{"compound": "TiSc4N4", "space_group": "I4/m, tetragonal", "method": "r²SCAN", "mean density of states in a window of roughly ±0.2 eV centred on E_F [states/eV per atom]": 0.415}
{"compound": "Mg4Au3As", "space_group": "R-3m", "system": "Zn substituting for Au (14-fold site), 1 in 12", "method": "PBEsol", "mean density of states in a window of roughly ±0.4 eV centred on E_F [states/eV per atom]": 0.285}
{"compound": "Ca2LiNTe", "space_group": "P4/mmm, tetragonal", "system": "Co replacing Li (Co_Li), substitution level 1/6", "method": "r²SCAN", "cell length a [Å]": 4.938, "c-axis length [Å]": 4.164, "mean dopant-site bond length (CN = 2) [Å]": 1.902, "atomic volume change ΔΩ/Ω_0 [%]": -0.499}
{"compound": "beta-PbO", "space_group": "Pbcm", "system": "Ir substituting for Pb, 1 in 16", "method": "PBEsol", "remark": "doubtful: it includes the strain energy of another functional's geometry", "energy of substitution [eV]": 3.4}
{"compound": "L12 InAg3", "system": "Pd replacing In (Pd_In), substitution level 1/8", "method": "PBEsol", "mean density of states in a window of roughly ±0.4 eV centred on E_F [states/eV per atom]": 0.292}
{"compound": "Al2Zr2Si2C5", "space_group": "R-3m, rhombohedral", "method": "HSE06", "incompressibility [GPa]": 204}
{"compound": "CdHf5Si4", "space_group": "P4/m, tetragonal", "system": "middle pair", "method": "HISS", "mean density of states in a window of roughly ±0.4 eV centred on E_F [states/eV per atom]": 0.304}
{"compound": "GeSi2C2Sn", "space_group": "Pmm2, orthorhombic", "system": "N replacing C (N_C) (next to 4 Si), substitution level 1/8", "method": "HSE06", "mean density of states in a window of roughly ±0.4 eV centred on E_F [states/eV per atom]": 0.143}
{"compound": "In4CuPd2", "space_group": "R-3m, rhombohedral", "method": "r2SCAN+SOC", "mean density of states in a window of roughly ±0.4 eV centred on E_F [states/eV per atom]": 0.414}
{"compound": "CaY2HfAs4", "space_group": "P2/m", "system": "Sc substituting for Hf, 1 in 4", "method": "r²SCAN", "mean density of states in a window of roughly ±0.4 eV centred on E_F [states/eV per atom]": 0.175}
{"compound": "AlInZnZr", "space_group": "Pmmm, orthorhombic", "system": "Ag replacing In (Ag_In), substitution level 1/8", "method": "HSE06", "energy of substitution [eV]": 0.0}
{"compound": "Ni3Co4Fe(11-20)", "space_group": "R3m, rhombohedral", "system": "thickness t = 6.1 Å", "method": "PBEsol", "total magnetic moment per atom [Bohr magnetons per atom]": 1.5}
{"compound": "Hf2Ge", "space_group": "I4/mcm, tetragonal", "system": "vanadium replacing Ge, substitution level 1/8", "method": "PET-OMAD-S (machine-learned potential)", "energy of substitution [eV]": 3.0}
{"compound": "ZrGe2O6", "system": "(10-11) film, about 12 Å thick (on the ordered crystal's own axes), with Se for the outermost O", "method": "r²SCAN", "calculated minimum vertical band gap [eV]": 2.727}
{"compound": "AlCuTi(11-20)", "space_group": "P-6m2, hexagonal", "system": "thickness t = 8.4 Å", "method": "PBEsol", "mean density of states in a window of roughly ±0.2 eV centred on E_F [states/eV per atom]": 1.001}
{"compound": "Al2IrHf", "space_group": "Cmcm, orthorhombic", "system": "Ru replacing Ir (Ru_Ir), substitution level 1/8", "method": "r2SCAN+rVV10", "remark": "doubtful: it includes the strain energy of another functional's geometry", "energy of substitution [eV]": 1.2}
{"compound": "In2PAs(010)", "space_group": "Cm, monoclinic", "system": "thickness t = 10.6 Å", "method": "PBEsol", "E_vac − E_VBM [eV]": 5.0}
{"compound": "Ag2La4O(001)", "space_group": "I4/mmm, tetragonal", "system": "thickness t = 15.1 Å", "method": "r2SCAN+D4", "surface energy σ [J m-2]": 0.8}
{"compound": "MgLa2NbO6", "space_group": "R-3", "method": "PBEsol", "mean density of states in a window of roughly ±0.4 eV centred on E_F [states/eV per atom]": 0.452}
{"compound": "L12 Pt3Ti", "system": "Au replacing Ti (Au_Ti), doped with 25% gold", "method": "PBEsol", "mean density of states in a window of roughly ±0.4 eV centred on E_F [states/eV per atom]": 0.591}
{"compound": "CoTa2", "space_group": "I4/mcm, tetragonal", "system": "Cd replacing Ta (Cd_Ta), substitution level 1/16", "method": "r²SCAN", "cell length a [Å]": 6.086, "c-axis length [Å]": 4.977, "mean dopant-site bond length (CN = 15) [Å]": 2.998, "atomic volume change ΔΩ/Ω_0 [%]": 0.445}
{"compound": "BiLuO4", "space_group": "C2/c, monoclinic", "system": "neutral vacant Lu site (Va_Lu), pure-element reservoirs, 24-atom supercell", "method": "SCAN+rVV10", "remark": "doubtful: it includes the strain energy of another functional's geometry", "E_f [eV]": 15.2}
{"compound": "Al8As7Sb", "space_group": "Cm, monoclinic", "system": "neutral vacant As site (Va_As) (site 1 of 7), pure-element reservoirs, 48-atom supercell", "method": "mBEEF", "remark": "doubtful: it includes the strain energy of another functional's geometry", "E_f [eV]": 4.5}
{"compound": "Zn3Ni4Fe", "space_group": "P4/mmm, tetragonal", "system": "Ag replacing Ni (Ag_Ni) (next to 4 Fe, 4 Ni and 4 Zn), doped with 25% silver", "method": "PBEsol+DMFT", "largest paramagnetic-state d-shell local moment at long times [Bohr magnetons]": 2.561, "maximum equal-time d-shell moment [Bohr magnetons]": 2.761}
{"compound": "Nb2PtS4Se2", "space_group": "C2/m, monoclinic", "system": "two-dimensional crystal, 2L", "method": "LDA", "work function Φ [eV]": 5.5}
{"compound": "Sr7Pd2Ag2", "space_group": "Imm2", "system": "neutral Ag vacancy (8-fold site), 33-atom cell, from the pure elements", "method": "HSE06", "remark": "doubtful: it includes the strain energy of another functional's geometry", "E_f [eV]": 0.6}
{"compound": "Rb2ZrCl6", "space_group": "I4/m", "method": "SCAN+rVV10", "E_f [eV atom⁻¹]": -2.3}
{"compound": "AlTi3B4", "space_group": "Pmmm, orthorhombic", "system": "neutral vacant Ti site (Va_Ti) (12-fold site), 32 atoms/cell", "method": "PBEsol+DMFT", "largest paramagnetic-state d-shell local moment at long times [Bohr magnetons]": 0.153, "maximum equal-time d-shell moment [Bohr magnetons]": 1.585}
{"compound": "Au5AgPd2Hf4", "space_group": "I4mm, tetragonal", "method": "r²SCAN", "ρ_calc [g/cc]": 15.65, "mean nearest-neighbour (NN) spacing [Å]": 2.832, "cell length a [Å]": 4.967, "c-axis length [Å]": 17.37, "mean bond length at the Au site for 10-fold coordination [Å]": 2.886, "mean bond length at the Ag site for 10-fold coordination [Å]": 2.894}
{"compound": "Ti5Te4", "space_group": "I4/m", "system": "Hf substituting for Ti (7-fold site), 1 in 15", "method": "HSE12", "mean density of states in a window of roughly ±0.4 eV centred on E_F [states/eV per atom]": 0.519}
{"compound": "H4FeNBr3", "space_group": "P6_3, hexagonal", "system": "C replacing N (C_N), substitution level 1/4", "method": "PBEsol", "mean density of states in a window of roughly ±0.4 eV centred on E_F [states/eV per atom]": 0.302, "spin polarisation of the electronic states near the Fermi level [%]": -99.26, "total magnetic moment per cell [Bohr magnetons]": 17, "highest spin magnetic moment among all atomic sites [Bohr magnetons]": 3.590}
{"compound": "AgCd2GaO4", "space_group": "I-42m", "system": "(100) surface, 5.1 Å film", "method": "LDA", "electron affinity (EA) [eV]": 5.8}